1. a-Ga2O3, Ga atom (bonded to 4 O; to 5 O without the defect; 1.73 Å from the defect) at an O vacancy (charge 0; the missing O was bonded to 3 Ga; nearest metals Ga at 1.6 Å, Ga at 1.7 Å, Ga at 1.8 Å, Ga at 3.2 Å and Ga at 3.4 Å): HSE06 on r2SCAN geometries (remark: such values missed their lab check; a learned potential made the glass) nuclear quadrupole coupling constant C_Q of ⁷¹Ga 12.8 MHz
2. a-GaZnO (Ga:Zn = 2:1), Ga atom (bonded to 4 O at 1.79 to 1.88 Å), pristine structure from quench run 7: r²SCAN (remark: such values missed their lab check; a learned potential made the glass) nuclear quadrupole coupling constant C_Q of ⁷¹Ga 18.6 MHz, electric field gradient asymmetry parameter 0.62